theta-Al2O3 [C2/m], (001) surface, 5.5 Å film by PBE => electron affinity 3.75 eV; vs experimental value: Al2O3 (phase not stated): electron affinity = 1 eV
ordered HgSe0.4Te0.6 [C2, monoclinic], (100) slab, 15.4 Å thick film by PBE => electron affinity 4.99 eV
GeSi2 [P3m1, trigonal], (11-20) slab, H-passivated thin film, t = 7.8 Å by HSE06 => electron affinity 3.21 eV
2H-WSSe [P63mc, hexagonal], 2D slab, 1 monolayer by r2SCAN+D3(BJ) (remark: doubtful) => electron affinity 4.12 eV